Formula; Space group; Theory; Effective mass of electrons [m_e]
Cu2CdSnS4; Fmm2; vdW-DF; 0.09
MgBeSn2P4; I-4; r2SCAN; 0.26